Calculated properties

According to MGGAC, rhombohedral Sn4S7Se (space group R3m) (remark: doubtful) has a hole mass (harmonic mean over directions) of 0.997 m_e.